We ran r²SCAN+rVV10 on OsOI₂ in Immm (remark: doubtful: it includes the strain energy of another functional's geometry) and found that its formation energy is -0.5 eV/atom.